DFT results

gaseous ReCl3 (name: rhenium trichloride) was studied in CCSD(T)//ωB97X-D3(BJ) (remark: not checked against measurements), where its vertical ionisation energy (VIE) equals 8.87 eV, its IP_ad equals 8.30 eV and its vertical electron affinity equals 2.51 eV.
Within PBE0-D3(BJ)//ωB97X-D3(BJ), gaseous In(MeCp)Me (name: methyl(methylcyclopentadienyl)indium) (remark: not checked against measurements) is found to have a vertical ionisation energy (VIE) of 6.44 eV, an IP_ad of 5.73 eV, a vertical electron affinity of 0.90 eV, an adiabatic electron affinity EA_ad (anion undergoes rearrangement) of 1.67 eV and a vertical detachment energy of the rearranged negative ion of 2.28 eV.
gaseous MnF3 (name: manganese trifluoride) was studied in CCSD(T)//ωB97X-D3(BJ) (remark: not checked against measurements; a large triples correction; spin-contaminated), where its vertical ionisation energy (VIE) equals 12.67 eV.
Within PBE0-D3(BJ)//ωB97X-D3(BJ), gaseous In(NH2)2 (name: diamidoindium) (remark: not checked against measurements) is found to have a vertical ionisation energy (VIE) of 7.65 eV, an IP_ad of 6.66 eV, a vertical electron affinity of 1.28 eV, an EA (adiabatic) of 1.69 eV and a VDE of the anion of 1.95 eV.
gaseous AlCl3(C2H4) (name: trichloro(ethylene)aluminium) was studied in CCSD(T)//ωB97X-D3(BJ) (remark: not checked against measurements), where its vertical ionisation energy (VIE) equals 11.40 eV, its vertical electron affinity equals -0.01 eV, its EA (adiabatic) equals 1.82 eV and its VDE of the anion equals 3.07 eV.
Within CCSD(T)//ωB97X-D3(BJ), gaseous CH2FCHF2 (name: 1,1,2-trifluoroethane) is found to have a vertical ionisation energy (VIE) of 12.93 eV and an IP_ad of 11.60 eV.
gaseous Sn(allyl) (name: (allyl)tin) was studied in CCSD(T)//ωB97X-D3(BJ) (remark: not checked against measurements), where its vertical ionisation energy (VIE) equals 6.43 eV, its IP_ad equals 6.40 eV, its vertical electron affinity equals 0.43 eV, its adiabatic electron affinity EA_ad (anion undergoes rearrangement) equals 0.75 eV and its vertical detachment energy of the rearranged negative ion equals 1.16 eV.
Within r²SCAN-D4//ωB97X-D3(BJ), gaseous GeCl2(NH3) (name: amminedichlorogermanium) (remark: not checked against measurements) is found to have a vertical ionisation energy (VIE) of 9.08 eV, an IP_ad of 8.51 eV, an AEA to a weakly bound anionic complex of fragments of 0.90 eV and a vertical photodetachment energy of the anion (loosely associated fragments) of 1.97 eV.
Within ωB97M-V//ωB97X-D3(BJ), gaseous TeS (name: tellurium monosulfide) (remark: not checked against measurements) is found to have a vertical ionisation energy (VIE) of 8.72 eV, an IP_ad of 8.68 eV, a vertical electron affinity of 1.90 eV and a VDE of the anion of 2.13 eV.
gaseous Rh(CO)(N2) (name: carbonyl(dinitrogen)rhodium) was studied in r²SCAN-D4//ωB97X-D3(BJ) (remark: not checked against measurements), where its vertical ionisation energy (VIE) equals 7.84 eV, its IP_ad equals 7.86 eV, its vertical electron affinity equals 1.56 eV, its EA (adiabatic) equals 1.98 eV and its VDE of the anion equals 2.07 eV.
Within B2GP-PLYP-D3(BJ)//ωB97X-D3(BJ), gaseous SiF3(OAc) (name: (acetato)trifluorosilane) (remark: not checked against measurements) is found to have a vertical ionisation energy (VIE) of 11.46 eV, an IP_ad of 10.79 eV, an EA (adiabatic) of 0.27 eV and a VDE of the anion of 2.34 eV.
Within PBE0-D3(BJ)//ωB97X-D3(BJ), gaseous AlH3(thf) (name: trihydrido(tetrahydrofuran)aluminium) (remark: not checked against measurements) is found to have a vertical ionisation energy (VIE) of 9.50 eV and an IP_ad of 8.26 eV.
gaseous CrCp2 (name: bis(cyclopentadienyl)chromium) was studied in B2GP-PLYP-D3(BJ)//ωB97X-D3(BJ), where its vertical ionisation energy (VIE) equals 5.41 eV.
Within PBE0-D3(BJ)//ωB97X-D3(BJ), gaseous MoO2(acac) (name: (acetylacetonato)dioxomolybdenum) (remark: not checked against measurements) is found to have a vertical ionisation energy (VIE) of 7.66 eV, an IP_ad of 7.12 eV and a vertical electron affinity of 1.17 eV.
Within PBE0-D3(BJ)//ωB97X-D3(BJ), gaseous RuEt(CO)2 (name: dicarbonyl(ethyl)ruthenium) (remark: not checked against measurements) is found to have a vertical ionisation energy (VIE) of 8.43 eV, an IP_ad of 7.06 eV, a vertical electron affinity of 1.41 eV, an EA (adiabatic) of 1.61 eV and a VDE of the anion of 1.76 eV.
Within r²SCAN-D4//ωB97X-D3(BJ), gaseous RuHCl3 (name: trichlorohydridoruthenium) (remark: not checked against measurements; a ground state's spin is unsure) is found to have a vertical ionisation energy (VIE) of 9.11 eV, an adiabatic ionization energy (rearranged cation) of 9.61 eV, a vertical electron affinity of 2.52 eV, an EA (adiabatic) of 3.15 eV and a VDE of the anion of 3.25 eV.
gaseous SnClI3 (name: chlorotriiodotin) was studied in CCSD(T)//ωB97X-D3(BJ) (remark: not checked against measurements), where its vertical ionisation energy (VIE) equals 9.75 eV, its IP_ad equals 9.41 eV and its EA (adiabatic) equals 2.69 eV.
Within PBE0-D3(BJ)//ωB97X-D3(BJ), gaseous TeCl(NEtMe) (name: chloro(ethylmethylamido)tellurium) (remark: not checked against measurements) is found to have a vertical ionisation energy (VIE) of 8.10 eV, a vertical electron affinity of 0.26 eV, an EA (adiabatic) of 1.52 eV and a VDE of the anion of 2.84 eV.
Within r²SCAN-D4//ωB97X-D3(BJ), gaseous BClI (name: chloroiodoboron) (remark: not checked against measurements) is found to have a vertical ionisation energy (VIE) of 8.34 eV, a vertical electron affinity of 0.61 eV, an EA (adiabatic) of 1.45 eV and a VDE of the anion of 2.28 eV.
Within PBE0-D3(BJ)//ωB97X-D3(BJ), gaseous CrO2 (name: chromium dioxide) (remark: not checked against measurements; the double hybrid and the other functionals disagree) is found to have a vertical ionisation energy (VIE) of 10.27 eV.
gaseous HfF2(NMe2) (name: (dimethylamido)difluorohafnium) was studied in PBE0-D3(BJ)//ωB97X-D3(BJ) (remark: not checked against measurements), where its vertical ionisation energy (VIE) equals 7.10 eV, its IP_ad equals 6.84 eV, its vertical electron affinity equals 0.62 eV, its EA (adiabatic) equals 0.64 eV and its VDE of the anion equals 0.71 eV.
gaseous Mo(NMe2)3 (name: tris(dimethylamido)molybdenum) was studied in PBE0-D3(BJ)//ωB97X-D3(BJ) (remark: not checked against measurements), where its vertical ionisation energy (VIE) equals 7.10 eV, its vertical electron affinity equals 0.04 eV, its EA (adiabatic) equals 0.13 eV and its VDE of the anion equals 0.12 eV.
Within CCSD(T)//ωB97X-D3(BJ), gaseous AlF3(OMe2) (name: (dimethyl ether)trifluoroaluminium) (remark: not checked against measurements) is found to have a vertical ionisation energy (VIE) of 12.70 eV and an IE_ad (cation made up of loosely associated fragments) of 11.14 eV.
gaseous SeCl(SMe) (name: chloro(methanethiolato)selenium) was studied in ωB97M-V//ωB97X-D3(BJ) (remark: not checked against measurements), where its vertical ionisation energy (VIE) equals 9.03 eV, its IP_ad equals 8.59 eV, its vertical electron affinity equals 0.33 eV, its EA (adiabatic) equals 1.67 eV and its VDE of the anion equals 3.00 eV.